With LAK, we obtain for SrPtSn [Pnma] (relaxed using the r2SCAN functional, b the shortest axis and c the longest) a Sharvin conductance per unit area through the (001) plane of 0.311 ×10¹⁵ S/m², a Sharvin conductance per unit area through the (100) plane of 0.253 ×10¹⁵ S/m², a Sharvin conductance per unit area through the (010) plane of 0.347 ×10¹⁵ S/m², a Sharvin conductance per unit area through the (110) plane of 0.325 ×10¹⁵ S/m², a Sharvin conductance per unit area through the (101) plane of 0.299 ×10¹⁵ S/m² and a Sharvin conductance per unit area through the (011) plane of 0.353 ×10¹⁵ S/m².

Calculations on La₄C₂Cl₅ [Immm] (crystal structure from r²SCAN, cell edges a, b, c in order of increasing length) with LAK (remark: without dispersion, so weakly bound layers or chains may lie too far apart) yield a Sharvin conductance per unit area through the (111) plane of 0.189 ×10¹⁵ S/m².

With LAK, we obtain for Re₃B [Cmcm] (remark: not checked against measurements; the lattice has imaginary phonons at 295 K in one or more functionals) a Sharvin conductance per unit area through the (111) plane of 0.904 ×10¹⁵ S/m² and an orientation-averaged ballistic conductance per unit area of 0.797 ×10¹⁵ S/m².

Calculations on C15 ZrMo₂ [Fd-3m] (r2SCAN lattice parameters and atomic positions) with r2SCAN + SOC yield a Sharvin conductance per unit area through the (001) plane of 0.620 ×10¹⁵ S/m², a Sharvin conductance per unit area through the (110) plane of 0.626 ×10¹⁵ S/m² and a Sharvin conductance per unit area through the (111) plane of 0.610 ×10¹⁵ S/m².

Calculations on ScOsB2 [Pnma] (r2SCAN structure, axes b < a < c) with HSE yield a Sharvin conductance per unit area through the (001) plane of 0.197 ×10¹⁵ S/m², a Sharvin conductance per unit area through the (100) plane of 0.206 ×10¹⁵ S/m², a Sharvin conductance per unit area through the (010) plane of 0.198 ×10¹⁵ S/m², a Sharvin conductance per unit area through the (110) plane of 0.206 ×10¹⁵ S/m², a Sharvin conductance per unit area through the (101) plane of 0.198 ×10¹⁵ S/m² and a Sharvin conductance per unit area through the (011) plane of 0.192 ×10¹⁵ S/m².

With HSE, we obtain for Ta5Ga3 [I4/mcm] (r2SCAN structure) a Sharvin conductance per unit area through the (001) plane of 0.451 ×10¹⁵ S/m², a Sharvin conductance per unit area through the (100) plane of 0.252 ×10¹⁵ S/m², a Sharvin conductance per unit area through the (110) plane of 0.243 ×10¹⁵ S/m², a Sharvin conductance per unit area through the (101) plane of 0.431 ×10¹⁵ S/m² and a Sharvin conductance per unit area through the (111) plane of 0.410 ×10¹⁵ S/m².

Calculations on ZrAs₂ [Pnma] (relaxed using the r2SCAN functional, b the shortest axis and c the longest) with r²SCAN yield a Sharvin conductance per unit area through the (001) plane of 0.0584 ×10¹⁵ S/m², a Sharvin conductance per unit area through the (100) plane of 0.131 ×10¹⁵ S/m², a Sharvin conductance per unit area through the (010) plane of 0.0992 ×10¹⁵ S/m², a Sharvin conductance per unit area through the (110) plane of 0.112 ×10¹⁵ S/m², a Sharvin conductance per unit area through the (101) plane of 0.113 ×10¹⁵ S/m² and a Sharvin conductance per unit area through the (011) plane of 0.0963 ×10¹⁵ S/m².

With r2SCAN + SOC, we obtain for Cs2AgAuCl6 [Fm-3m] (r2SCAN structure) (remark: without dispersion, so weakly bound layers or chains may lie too far apart) a Sharvin conductance per unit area through the (001) plane of 0.176 ×10¹⁵ S/m², a Sharvin conductance per unit area through the (110) plane of 0.201 ×10¹⁵ S/m² and a Sharvin conductance per unit area through the (111) plane of 0.202 ×10¹⁵ S/m².

Calculations on beta-MoB (geometry optimized at the r²SCAN level, axis convention c < a < b) with GGA-PBEsol yield a Sharvin conductance per unit area through the (001) plane of 1.24 ×10¹⁵ S/m², a Sharvin conductance per unit area through the (100) plane of 0.932 ×10¹⁵ S/m², a Sharvin conductance per unit area through the (010) plane of 0.996 ×10¹⁵ S/m², a Sharvin conductance per unit area through the (110) plane of 0.950 ×10¹⁵ S/m², a Sharvin conductance per unit area through the (101) plane of 1.06 ×10¹⁵ S/m² and a Sharvin conductance per unit area through the (011) plane of 1.20 ×10¹⁵ S/m².

Calculations on NbPSe [Immm] (crystal structure from r²SCAN, cell edges a, b, c in order of increasing length) with HSE yield a Sharvin conductance per unit area through the (111) plane of 0.281 ×10¹⁵ S/m².

With r²SCAN, we obtain for Zr₅AgIn₃ [P6₃/mcm] (r2SCAN lattice parameters and atomic positions) a Sharvin conductance per unit area through the (0001) plane of 0.605 ×10¹⁵ S/m², a Sharvin conductance per unit area through the (10-10) plane of 0.288 ×10¹⁵ S/m², a Sharvin conductance per unit area through the (11-20) plane of 0.286 ×10¹⁵ S/m² and a Sharvin conductance per unit area through the (10-11) plane of 0.516 ×10¹⁵ S/m².

Calculations on NbVP [Pnma] (relaxed using the r2SCAN functional, b the shortest axis and c the longest) with GGA-PBEsol yield a Sharvin conductance per unit area through the (111) plane of 0.635 ×10¹⁵ S/m².

Calculations on Pt2CuIn [P4/mmm] with r2SCAN (VASP) (remark: not checked against measurements) yield a Sharvin conductance per unit area through the (001) plane of 0.549 ×10¹⁵ S/m², a Sharvin conductance per unit area through the (100) plane of 0.419 ×10¹⁵ S/m², a Sharvin conductance per unit area through the (110) plane of 0.413 ×10¹⁵ S/m², a Sharvin conductance per unit area through the (101) plane of 0.489 ×10¹⁵ S/m², a Sharvin conductance per unit area through the (111) plane of 0.455 ×10¹⁵ S/m² and an orientation-averaged ballistic conductance per unit area of 0.473 ×10¹⁵ S/m².

Calculations on SrNi₅P₃ [Cmcm] (r²SCAN geometry, a < c < b setting) with r²SCAN yield a Sharvin conductance per unit area through the (111) plane of 0.421 ×10¹⁵ S/m².

With HSE, we obtain for ZrPdGe [Pnma] (relaxed using the r2SCAN functional, b the shortest axis and c the longest) (remark: its Fermi surface is small, so slight doping could change this greatly) a Sharvin conductance per unit area through the (111) plane of 0.0427 ×10¹⁵ S/m².

With LAK, we obtain for CsCl-type LiPd [Pm-3m] (r2SCAN lattice parameters and atomic positions) a Sharvin conductance per unit area through the (001) plane of 0.667 ×10¹⁵ S/m², a Sharvin conductance per unit area through the (110) plane of 0.692 ×10¹⁵ S/m² and a Sharvin conductance per unit area through the (111) plane of 0.736 ×10¹⁵ S/m².